{"formula": "alpha-GaN", "case": "Mn diffusing interstitially, path: the lowest for long-range travel within one plane, charge +2", "xc": "GGA-PBEsol", "remark": "a rival form or path lies close; not checked against measurements", "pressure derivative of the migration barrier, dE_m/dP [Å³]": 4.2}
{"formula": "NH3* + F* → NH2* + HF* on Si-terminated RhSi(011) (MnP-type, b < a < c)", "xc": "optB88-vdW//rev-vdW-DF2", "remark": "the same calculation in rev-vdW-DF2 missed its lab check; the saddle is mainly another motion than the bond's breaking; the top lies below the separated reactants or products", "activation barrier from reactants adsorbed at infinite separation [eV]": 1.39}